Within the RPA on the spins' coupling (on r2SCAN+U's orbitals), Ga3MoO6 in R-3 is found to have a lead of parallel spins by the RPA of -609 meV per magnetic atom.

Ni10O9(OH)2 in P-3m1 was studied in the RPA on the spins' coupling (on r2SCAN+U's orbitals), where its lead of parallel spins by the RPA equals -101 meV per magnetic atom.

Within the RPA on the spins' coupling (on r2SCAN+U's orbitals), LiNbO3-type FeScO3 in R3c is found to have a lead of parallel spins by the RPA of -157 meV per magnetic atom and a coupling across one anion by the RPA of -26.2 meV.

Fe12O15(OH)6·H2O in C2 was studied in the RPA on the spins' coupling (on r2SCAN+U's orbitals), where its lead of parallel spins by the RPA equals -208 meV per magnetic atom.

In2VTe4 in P-3m1 was studied in the RPA on the spins' coupling (on r2SCAN+U's orbitals) (remark: too small to rank the orders), where its lead of parallel spins by the RPA equals 0.0 meV per magnetic atom.

Within the RPA on the spins' coupling (on r2SCAN+U's orbitals), Fe2Ge2O3Cl8 in P-3 is found to have a lead of parallel spins by the RPA of -399 meV per magnetic atom and a coupling across one anion by the RPA of -133.2 meV.

Within the RPA on the spins' coupling (on r2SCAN+U's orbitals), brownmillerite-type Sr2Fe2O5 in Ima2 is found to have a lead of parallel spins by the RPA of -215 meV per magnetic atom.

β-dinickel diphosphate was studied in the RPA on the spins' coupling (on r2SCAN+U's orbitals) (remark: too small to rank the orders), where its lead of parallel spins by the RPA equals -3 meV per magnetic atom.